Calculated properties

Task: estimate the rev-vdW-DF2//r²SCAN+rVV10 result for the reaction O-Si(NCO)3* + H2O → O-Si(NCO)2(OH)* + HNCO (co-reactant's ligand exchange; following O-H* + Si(NCO)4 → O-Si(NCO)3* + HNCO; the grafted Si is bonded to one O of the surface) on α-cristobalite SiO2(101) with a single-silanol surface concentration of 4.9 × 10¹⁴ cm⁻² (periodic cell with a 1.63 nm² cross section) (remark: not checked against measurements).
Answer: adsorption energy prior to reaction (negative values indicate binding) -0.71 eV, ΔE_rxn (separated reactants → separated products) -0.28 eV, ΔE from infinitely separated reactants to infinitely separated products for the best of the sites tested -0.40 eV, ΔE (separated reactants → adsorbed products, before desorption) -0.73 eV and E_des of the gas-phase product 0.44 eV